| crystal | case | method | volume [Å³ per atom] |
|---|---|---|---|
| face-centered cubic Ar | at 4 GPa | LDA | 23.5 |